crystal, symmetry, method, computed least direct gap [eV], computed band gap with spin-orbit coupling [eV]
C16H18O2, "C2/c, no. 15", DFT-HSE06, 4.56, 4.54